First-principles data

PBE+U predicts that GdCu2P2 (P4/nmm, No. 129) has a maximum site-projected spin moment of 6.900 Bohr magnetons.
DFT (PBE) predicts that TiTaO4 (P-4m2, No. 115) (fixed YTaO4 cell) has a N(E) within ~0.2 eV of EF of 0.603 states/eV per atom, a spin polarisation in the vicinity of the Fermi level of 87.34 % and a maximum site-projected spin moment of 0.547 Bohr magnetons.